Heusler MnCo2Si (space group Fm-3m, #225), Re atom occupying a Co lattice site (Re_{Co}), 1 in 16 by r2SCAN (remark: doubtful) -> density of states N(E) averaged over approximately EF ± 0.4 eV 0.296 states/eV per atom, total spin moment per cell 38 Bohr magnetons, maximum local spin moment 3.243 Bohr magnetons
SiBiTe3, Pb substituting for Bi in a sheet, 1 in 6 by LDA (remark: doubtful: it includes the strain energy of another functional's geometry) -> substitutional energy 0.22 eV
NaRhF6 (space group Fm-3m, #225), (001) slab, 4.2 Å film by PBEsol -> E_vac − EF 7.42 eV
Sr2SbBr (space group R-3m, #166), (11-20) slab, 11.9 Å film by PBEsol -> surface energy per unit area 0.59 J m-2
FeTi2Si2 (space group P4/mbm, #127) by r2SCAN -> enthalpy of formation -0.67 eV per atom
ordered Cd0.8Zn0.2Se0.8Te0.2 (space group C2, #5) by GLLB-SC -> theoretical band gap 1.13 eV
rhombohedral double perovskite Ba2BiTaO6, W atom occupying a Ta lattice site (W_{Ta}), 1 in 4 by PBEsol -> total spin moment per cell 0.998 Bohr magnetons, maximum local spin moment 0.572 Bohr magnetons
Ba8Au2P (space group C2/m, #12), (110) slab, 15.9 Å film by MS-PBEl (remark: doubtful: it includes the strain energy of another functional's geometry) -> surface energy per unit area 0.34 J m-2